First-principles data

DFT-HSE06 predicts that wurtzite MgS (P63mc) has a calculated minimum vertical band gap of 4.555 eV.